Simulation summary

| crystal | space group | case | functional | remark | work function [eV] | experiment |
|---|---|---|---|---|---|---|
| NbTaAsP | Imm2, No. 44 | (010) surface plane, slab thickness = 5.1 Å | PBE | - | 4.43 | - |
| Mg$_2$Sb$_3$ | P-3m1, No. 164 | (11-20) surface plane, slab thickness = 4.8 Å | PBE | - | 4.49 | - |
| WGeSi | I4mm, No. 107 | (110) surface plane, slab thickness = 11.6 Å | revPBE | - | 4.40 | - |
| InCd | Cmmm, No. 65 | (010) surface plane, slab thickness = 4.7 Å | PBE | - | 3.96 | - |
| AlBeB | - | (110) film, t ≈ 9 Å, outermost Al atoms replaced with Tl | PBEsol+D3 | - | 4.54 | - |
| V$_2$Cl$_3$Br$_3$ | - | substitutional S on the Cl site (S$_{\mathrm{Cl}}$) in a sheet, doped with 8.33% sulfur | PBE | doubtful | 5.83 | - |
| GeGa$_2$Te$_4$ | R3m, No. 160 | sheet, 1-layer | LDA | doubtful | 5.07 | - |
| β-tungsten diphosphide | - | (010) surface plane, slab thickness = 22.4 Å | PBE | - | 4.91 | - |
| PbGe3 | P3m1 | (11-20) surface, 10.5 Å film | PBE+D3 | - | 4.38 | - |
| NbTaC$_2$ | P-6m2, No. 187 | (11-20) surface plane, slab thickness = 4.5 Å | PBEsol | - | 3.98 | - |
| Si$_2$CGe | Pmn2$_1$, No. 31 | (110) surface plane, slab thickness = 9.2 Å | PBE+D3(BJ) | - | 4.29 | - |
| Re$_2$C | P6$_3$/mmc, No. 194 | (10-10) surface plane, slab thickness = 7.4 Å | PBEsol | - | 4.76 | - |
| C54 TiSi2 | Fddd | (010) surface, 10.2 Å film | r²SCAN+D3(BJ) | - | 4.68 | TiSi2 (Fddd): work function 3.95 eV |
| WMo | Cmmm | (100) surface, 11.0 Å film | PBE | - | 4.02 | - |
| CuAl | R-3m, No. 166 | (10-11) surface plane, slab thickness = 9.6 Å | PBE | - | 4.15 | - |
| WMoO6 | - | sheet | PBE | doubtful | 8.68 | - |
| Al2CS | R-3m | (11-20) surface, 4.8 Å film | PBE | - | 4.05 | - |
| CrTiC$_2$ | R-3m, No. 166 | (10-10) surface plane, slab thickness = 3.4 Å | PBE | doubtful | 3.98 | - |
| RuB$_2$ (ruthenium diboride) | Pmmn, No. 59 | (100) surface plane, slab thickness = 7.1 Å | r²SCAN | - | 4.88 | - |
| VO$_2$ (vanadium(IV) oxide) | - | (100) film, with a thickness of about 11 Å | PBEsol | - | 5.75 | - |
| NbMo | P2/m | (100) surface, 9.3 Å film | r²SCAN | - | 3.70 | - |
| Ti$_2$ZrN$_3$ | Immm, No. 71 | (010) surface plane, slab thickness = 8.8 Å | PBE | - | 2.60 | - |
| VTiGe$_2$ | Imm2, No. 44 | (100) surface plane, slab thickness = 6.4 Å | PBEsol | - | 3.91 | - |
| PtPdGeSi | P21/m | (010) surface, 7.2 Å film | LDA | - | 5.01 | - |